Simulation summary

Within DFT-PBEsol, a (10-10) film of ZrN (about 11 Å thick, with As for the outermost N) (remark: doubtful) is found to have a density of states N(E) averaged over approximately E$_{F}$ ± 0.2 eV of 0.405 states/eV per atom.
In$_{2}$GaN$_{2}$As (P3m1) was studied in PBE+D3(BJ), where its density of states N(E) averaged over approximately E$_{F}$ ± 0.2 eV equals 0.198 states/eV per atom.
The (010) surface of WMo (Cmme) (8.9 Å film) was studied in DFT (LDA), where its density of states N(E) averaged over approximately E$_{F}$ ± 0.2 eV equals 0.821 states/eV per atom.
The (010) face of HfTa$_{2}$C$_{3}$ (Immm) (6.7 Å film) was studied in DFT-r2SCAN (remark: doubtful), where its density of states N(E) averaged over approximately E$_{F}$ ± 0.2 eV equals 0.199 states/eV per atom.
Within PBE+D3(BJ), the (111) face of body-centered cubic gold (12.4 Å film) is found to have a density of states N(E) averaged over approximately E$_{F}$ ± 0.2 eV of 0.275 states/eV per atom.
Within r2SCAN+rVV10, a 2D sheet of TlGaSeTe (P6$_{3}$mc) (2 layers) is found to have a density of states N(E) averaged over approximately E$_{F}$ ± 0.2 eV of 0.064 states/eV per atom.
A (110) film of AlCu (about 8 Å thick, with Ni for the outermost Al) was studied in DFT-PBEsol (remark: doubtful), where its density of states N(E) averaged over approximately E$_{F}$ ± 0.2 eV equals 0.553 states/eV per atom.
The (010) face of titanium monosilicide (TiSi) (Cmmm) (16.5 Å film) was studied in DFT-PBE, where its density of states N(E) averaged over approximately E$_{F}$ ± 0.2 eV equals 0.639 states/eV per atom.
Within PW91, FeS (P4/nmm) is found to have a density of states N(E) averaged over approximately E$_{F}$ ± 0.2 eV of 0.517 states/eV per atom and a ⟨v$_{F}$⟩ of 3.178 10⁵ m/s.
Within DFT-PBEsol, TaSnS$_{2}$Se$_{2}$ (P2/m) is found to have a density of states N(E) averaged over approximately E$_{F}$ ± 0.2 eV of 0.386 states/eV per atom.
Within DFT-PBE, the (001) face of RuCoAl$_{2}$ (P2$_{1}$) (9.3 Å film) is found to have a density of states N(E) averaged over approximately E$_{F}$ ± 0.2 eV of 1.079 states/eV per atom.
Within revPBE, the (110) face of B2 RuTi (Pm$\bar{3}$m) (6.5 Å film) is found to have a density of states N(E) averaged over approximately E$_{F}$ ± 0.2 eV of 0.744 states/eV per atom.
A 2D sheet of CdI2-type iron dibromide (P$\bar{3}$m1) (5 layers) was studied in rev-vdW-DF2, where its density of states N(E) averaged over approximately E$_{F}$ ± 0.2 eV equals 0.939 states/eV per atom, its degree of spin polarisation around E$_{F}$ equals -100 % and its highest spin magnetic moment among all atomic sites equals 3.452 μB.
Within DFT (LDA), the (110) face of Ti$_{2}$PtZn (P4mm) (6.8 Å film) is found to have a density of states N(E) averaged over approximately E$_{F}$ ± 0.2 eV of 1.141 states/eV per atom.
Within DFT-PBE, a (0001) film of La3Sc (about 8 Å thick) is found to have a density of states N(E) averaged over approximately E$_{F}$ ± 0.2 eV of 1.774 states/eV per atom.
Within revPBE, the (010) face of ZrPtSi$_{2}$ (Pmc2$_{1}$) (20.8 Å film) is found to have a density of states N(E) averaged over approximately E$_{F}$ ± 0.2 eV of 0.577 states/eV per atom.
The (100) surface of RuO2 (P42/mnm) (8.9 Å film) was studied in DFT-PBE, where its density of states N(E) averaged over approximately E$_{F}$ ± 0.2 eV equals 0.547 states/eV per atom.
SiC (P63/mmc) was studied in DFT-PBE, where its density of states N(E) averaged over approximately E$_{F}$ ± 0.2 eV equals 0.122 states/eV per atom.
Within DFT-PBEsol, the (001) face of NaCl-type yttrium monoarsenide (14.6 Å film) is found to have a density of states N(E) averaged over approximately E$_{F}$ ± 0.2 eV of 0.106 states/eV per atom.
The (110) face of YInN$_{2}$ (P4/mmm) (9.5 Å film) was studied in DFT-PBE, where its density of states N(E) averaged over approximately E$_{F}$ ± 0.2 eV equals 0.051 states/eV per atom.
Within optB88-vdW, Mo$_{4}$Re (C2/m) is found to have a density of states N(E) averaged over approximately E$_{F}$ ± 0.2 eV of 0.838 states/eV per atom.
Within DFT-PBEsol, the (10$\bar{1}$0) face of AuCdSn$_{2}$ (P$\bar{3}$m1) (3.9 Å film) is found to have a density of states N(E) averaged over approximately E$_{F}$ ± 0.2 eV of 0.532 states/eV per atom.
The (0001) face of dititanium trioxide (Ti$_{2}$O$_{3}$) (R$\bar{3}$c) (11.5 Å film) was studied in DFT (LDA), where its density of states N(E) averaged over approximately E$_{F}$ ± 0.2 eV equals 0.846 states/eV per atom.
Within r2SCAN+rVV10, TiNbCN (C2/m) is found to have a density of states N(E) averaged over approximately E$_{F}$ ± 0.2 eV of 0.352 states/eV per atom.